Simulation summary

When the O–O complex (O_{i}–O_{i}) in monoclinic HfO2 [P21/c, No. 14] (charge +1, spin 1/2, about C1 symmetry, nucleus: Hf with 8 O at 2.08 to 2.26 Å, 2.21 Å from the atom with the most spin) is calculated with r2SCAN on HSE06 geometries (remark: the isotropic part lacks core polarization), the isotropic component of the ¹⁷⁷Hf hyperfine tensor is -13.5 MHz and the ¹⁷⁷Hf dipolar HFC A_dip (A∥ = A_iso + 2A_dip) is -0.45 MHz.